Formula; System; Theory; Result
gaseous Ca(O2CH)⁺; singlet, cation of: (formato)calcium; ωB97X-D3(BJ); "stockholder (Hirshfeld) charge on Ca 1.30 e; Hirshfeld charge on the formato ligand -0.30 e"
gaseous CaF; name: calcium monofluoride; ωB97X-D3(BJ); "stockholder (Hirshfeld) charge on Ca 0.47 e; stockholder (Hirshfeld) charge on F -0.47 e; unpaired spin population on calcium from Hirshfeld analysis 0.99; unpaired spin population on fluorine from Hirshfeld analysis 0.01"
gaseous CaCl; name: calcium monochloride; ωB97X-D3(BJ); "stockholder (Hirshfeld) charge on Ca 0.44 e; stockholder (Hirshfeld) charge on Cl -0.44 e; unpaired spin population on calcium from Hirshfeld analysis 0.98; unpaired spin population on chlorine from Hirshfeld analysis 0.02"
gaseous Ca(OH)2; name: dihydroxocalcium; ωB97X-D3(BJ); "stockholder (Hirshfeld) charge on Ca 0.90 e; Hirshfeld charge per hydroxo ligand -0.45 e"
gaseous CaMe⁻; singlet, anion of: methylcalcium; ωB97X-D3(BJ); "stockholder (Hirshfeld) charge on Ca -0.44 e; net Hirshfeld charge on the Me ligand -0.56 e"